RuSi (Pm3̄m), in biaxial tension in (100), equal strains in the plane, free along its normal / r²SCAN (remark: past the first instability in r2SCAN) / frequency of the softest non-translational phonon mode in a small supercell under 8% biaxial strain (negative values denote imaginary modes): -1.55 THz / frequency of the softest non-translational phonon mode in a small supercell under 12% biaxial strain (negative values denote imaginary modes): -3.40 THz